DFT results

At the r2SCAN+rVV10 level, C6H8CoO4 (space group P2/c) shows an average QTAIM charge of Co of 1.39 e, an average QTAIM charge of H of 0.03 e and an average QTAIM charge of C of 0.56 e.
According to r2SCAN+rVV10, Cs8As2Te (space group Immm) has an average QTAIM charge of Cs of 0.65 e, an average QTAIM charge of As of -1.87 e and an average QTAIM charge of Te of -1.46 e.
According to DFT (r2SCAN), Sr6AgZn (space group I4/mmm) has an average QTAIM charge of Sr of 0.59 e, an average QTAIM charge of Ag of -1.80 e and an average QTAIM charge of Zn of -1.75 e.
At the r2SCAN+rVV10 level, Rb2K3NaI6 (space group C2/m) shows an average QTAIM charge of Rb of 0.81 e, an average QTAIM charge of K of 0.83 e, an average QTAIM charge of Na of 0.88 e and an average QTAIM charge of I of -0.83 e.
At the DFT (r2SCAN) level, La8Zn2In (space group C2/m) shows an average QTAIM charge of La of 0.61 e, an average QTAIM charge of Zn of -1.59 e and an average QTAIM charge of In of -1.72 e.
At the r2SCAN+rVV10 level, C15H12Cl2N2 (space group P-1) shows an average QTAIM charge of C of 0.13 e, an average QTAIM charge of H of 0.06 e, an average QTAIM charge of N of -1.12 e and an average QTAIM charge of Cl of -0.26 e.
According to DFT (r2SCAN), Zr3Fe2Si4 (space group C2/m) has an average QTAIM charge of Zr of 1.52 e, an average QTAIM charge of Fe of -0.53 e and an average QTAIM charge of Si of -0.88 e.
According to r2SCAN+rVV10, Cs2SrThSe4 (space group P2/m) has an average QTAIM charge of Cs of 0.78 e, an average QTAIM charge of Sr of 1.51 e, an average QTAIM charge of Th of 2.26 e and an average QTAIM charge of Se of -1.33 e.
According to DFT (r2SCAN), SrCa2Sn9 (space group P4/mmm) has an average QTAIM charge of Sr of 1.28 e, an average QTAIM charge of Ca of 1.33 e and an average QTAIM charge of Sn of -0.44 e.
At the DFT (r2SCAN) level, Mg4Ag5Al (space group P4/mmm) shows an average QTAIM charge of Mg of 1.56 e, an average QTAIM charge of Ag of -1.46 e and an average QTAIM charge of Al of 1.10 e.
At the DFT (r2SCAN) level, TlAlMo2O8 (space group P-3m1) shows an average QTAIM charge of Tl of 0.87 e, an average QTAIM charge of Al of 2.62 e, an average QTAIM charge of Mo of 2.75 e and an average QTAIM charge of O of -1.12 e.
According to r2SCAN+rVV10, C4H14F4N2Si (space group P21/c) has an average QTAIM charge of N of -1.31 e, an average QTAIM charge of H of 0.15 e, an average QTAIM charge of Si of 3.35 e, an average QTAIM charge of C of 0.15 e and an average QTAIM charge of F of -0.87 e.
According to r2SCAN+rVV10, Y6RhBi2 (space group P-62m) has an average QTAIM charge of Y of 1.27 e, an average QTAIM charge of Rh of -3.35 e and an average QTAIM charge of Bi of -2.13 e.
At the DFT (r2SCAN) level, Mg2AgAu (space group Fm-3m) shows an average QTAIM charge of Mg of 1.59 e, an average QTAIM charge of Ag of -1.09 e and an average QTAIM charge of Au of -2.09 e.
At the DFT (r2SCAN) level, Zr2Nb (space group C2/m) shows an average QTAIM charge of Zr of 0.55 e and an average QTAIM charge of Nb of -1.09 e.
According to DFT (r2SCAN), Tl3(HSeO4)(SeO4) (space group Cm) has an average QTAIM charge of Tl of 0.86 e, an average QTAIM charge of H of 0.64 e, an average QTAIM charge of Se of 2.91 e and an average QTAIM charge of O of -1.13 e.